{"compound": "AlSb", "method": "r2SCAN0", "zone-center TO phonon frequency [cm⁻¹]": 324, "experiment": "zone-centre TO phonon 319 cm⁻¹ (300 K)"}
{"compound": "kalininite (ZnCr2S4)", "method": "DFT (PBE)", "remark": "the highest polar mode's", "zone-center TO phonon frequency [cm⁻¹]": 360}
{"compound": "spinel ZnCr2O4", "method": "revPBE+D3", "remark": "the highest polar mode's", "zone-center TO phonon frequency [cm⁻¹]": 594}
{"compound": "B2 TlCl", "method": "PET-MAD, harmonic, on a structure that the potential relaxed and DFT didn't", "zone-center TO phonon frequency [cm⁻¹]": 49.1, "experiment": "zone-centre TO phonon 63 cm⁻¹ (infrared reflectivity oscillator fit)"}
{"compound": "scheelite-type SrMoO4", "space_group": "I41/a", "method": "r2SCANh", "remark": "the highest polar mode's", "zone-center TO phonon frequency [cm⁻¹]": 822}
{"compound": "fluorite CdF2", "method": "vdW-DF3-opt2", "zone-center TO phonon frequency [cm⁻¹]": 216, "experiment": "zone-centre TO phonon 204 cm⁻¹ (fluorite, F1u mode, infrared)"}
{"compound": "orthorhombic GdFeO3", "method": "PBE+U", "remark": "the highest polar mode's", "zone-center TO phonon frequency [cm⁻¹]": 508}
{"compound": "Ba2CuTeO6", "space_group": "C2/m", "method": "r2SCAN+D4", "remark": "the highest polar mode's", "zone-center TO phonon frequency [cm⁻¹]": 703}